DFT results

1. monoclinic gallium sesquioxide, Ge-Zr pair (Ge_Ga–Zr_Ga): HSE06 hybrid DFT binding energy (positive if they attract) (Ge_Ga(+1) + Zr_Ga(+1) → Ge_Ga–Zr_Ga(+2)) -0.32 eV